When calcium incorporated on the hafnium sublattice complexed with tungsten incorporated on the hafnium sublattice in m-hafnium oxide (charge -2, spin 1, about C1 symmetry, nucleus: W with 7 O at 1.97 to 2.21 Å, part of the defect and with the most spin) is calculated with PBEsol on HSE06 geometries (remark: transition-metal guests' couplings missed their lab check; the orbital term is left out, and may be large; the isotropic part lacks core polarization), the ¹⁸³W anisotropic HFCC (A∥ − A_iso)/2 is 10.2 MHz. We ran HSE06 on W on Zr's site in monoclinic ZrO2 (space group P21/c) (charge 0, spin 1, about C1 symmetry, nucleus: W with 7 O at 2.02 to 2.20 Å, part of the defect and with the most spin) (remark: transition-metal guests' couplings missed their lab check; the orbital term is left out, and may be large; the isotropic part lacks core polarization; in a test radical the isotropic part was over 25% off the all-electron value) and found that its ¹⁸³W anisotropic HFCC (A∥ − A_iso)/2 is 9.55 MHz. We ran HSE06 on tungsten incorporated on the hafnium sublattice complexed with an interstitial hydrogen atom in ordered Hf0.5Zr0.5O2 (space group Pc, #7) (polar orthorhombic phase, Hf and Zr in alternate (001) planes, charge +1, spin 1, about C1 symmetry, nucleus: W with 7 O at 2.03 to 2.21 Å and 1 H at 2.41 Å, part of the defect and with the most spin) (remark: transition-metal guests' couplings missed their lab check; the orbital term is left out, and may be large; the isotropic part lacks core polarization; in a test radical the isotropic part was over 25% off the all-electron value) and found that its ¹⁸³W anisotropic HFCC (A∥ − A_iso)/2 is 9.68 MHz. We ran HSE06 on tungsten incorporated on the indium sublattice complexed with an interstitial fluorine atom in monoclinic IGZO (InGaZnO4) (space group P2/m, #10) (Ga and Zn ordered in rows, charge +1, spin 1/2, on the In site with 6 O at a mean 2.19 Å, about Cs symmetry, nucleus: W with 6 O at 1.74 to 2.08 Å, part of the defect and with the most spin) (remark: transition-metal guests' couplings missed their lab check; sensitive to the k-mesh; the orbital term is left out, and may be large; the isotropic part lacks core polarization; in a test radical the isotropic part was over 25% off the all-electron value) and found that its ¹⁸³W anisotropic HFCC (A∥ − A_iso)/2 is -34.1 MHz.